{"compound": "HgSO₄", "system": "Al incorporated on the Hg sublattice in a sheet, site fraction 1/4", "method": "DFT-PBE", "lattice constant a [Å]": 5.293, "lattice constant b [Å]": 6.383, "height between the outermost atoms [Å]": 3.994, "mean distance from the doped site to its 4 nearest neighbours [Å]": 1.773, "change in area per atom [%]": 0.246}
{"compound": "CdHgZn2S4", "space_group": "P3m1", "method": "Stillinger-Weber (force field)", "shear modulus (Hill average) [GPa]": 32.60, "Young's modulus (Hill average) [GPa]": 86.45, "elastic constant C11 [GPa]": 133.8, "elastic constant C12 [GPa]": 59.46, "elastic constant C13 [GPa]": 56.36, "elastic constant C33 [GPa]": 132.2}
{"compound": "cubic BaSrTi₂O₆", "space_group": "Fm-3m, no. 225", "measured": "Ba0.5Sr0.5TiO3 (alloy, Pm-3m): optical gap = 3.96 eV (film)", "method": "DFT (LDA)", "calculated band gap [eV]": 1.72}
{"compound": "rhombohedral CdZnSSe", "space_group": "R3m, no. 160", "method": "Stillinger-Weber (force field)", "volume [Å³ per atom]": 23.5}
{"compound": "monoclinic Mg₃Al₂Si₃N₈", "space_group": "Pm, no. 6", "method": "DFT-PBEsol", "density [g/cm³]": 3.166, "mean distance to the nearest neighbour [Å]": 1.813, "lattice constant a [Å]": 5.557, "lattice constant b [Å]": 3.066, "lattice constant c [Å]": 9.961, "β of the conventional cell [°]": 92.54}
{"compound": "GeSb2Te4", "space_group": "R-3m", "system": "neutral Sb vacancy, 28-atom cell", "method": "DFT-r2SCAN", "mean outward shift of the defect site's first shell of neighbours [Å]": -0.151, "largest shift of a host atom [Å]": 0.270}
{"compound": "monoclinic Bi₂Sb₄Se₆Te₃", "space_group": "C2/m, no. 12", "method": "PET-OMat-S+D3(BJ) (machine-learned potential)", "shear modulus (Hill average) [GPa]": 18.60, "Young's modulus (Hill average) [GPa]": 47.37, "Poisson's ratio (Hill average)": 0.274}
{"compound": "BiSbSe₂Te", "system": "two-dimensional structure", "method": "vdW-DF-cx", "electron affinity [eV]": 4.75}
{"compound": "(10-10) wurtzite ZnS surface", "system": "13.3 Å thick film", "measured": "ZnS (phase not stated): electron affinity = 3.82 eV (300 K)", "method": "DFT-PBEsol", "electron affinity [eV]": 3.96}
{"compound": "rhombohedral AlBP₂", "space_group": "R3m, no. 160", "method": "DFT-PBE", "lattice constant a [Å]": 3.537, "lattice constant c [Å]": 17.93, "density [g/cm³]": 2.557, "mean distance to the nearest neighbour [Å]": 2.090, "mean distance from Al to its 4 nearest neighbours [Å]": 2.302}
{"compound": "monoclinic W₂MoS₆", "space_group": "Cm, no. 8", "system": "two-dimensional structure, 3-layer stack", "method": "PBE+D3(BJ)", "cleavage energy [J/m²]": 0.57}
{"compound": "hexagonal MoP", "method": "MACE-MPA-0 (machine-learned potential)", "formation energy [eV per atom]": -0.67}
{"compound": "monoclinic InAlGaN₃", "space_group": "Cc, no. 9", "method": "r2SCAN+D3(BJ)", "formation energy [eV per atom]": -0.83}
{"compound": "(11-20) hexagonal HfVN₂ surface", "space_group": "P-6m2, no. 187", "system": "4.5 Å thick film", "method": "DFT-PBE", "density of states within about 0.2 eV of the Fermi level [states/eV per atom]": 0.825}
{"compound": "Ti4InC2Sb", "space_group": "P-6m2", "system": "neutral Ti-on-Sb antisite, 32-atom cell, from the pure elements", "method": "SevenNet-0 (machine-learned potential)", "formation energy [eV]": 0.46}
{"compound": "orthorhombic V₃NbO₁₀", "space_group": "Amm2, no. 38", "method": "RPBE", "remark": "doubtful", "hole mass (harmonic mean over directions) [m_e]": 1.999}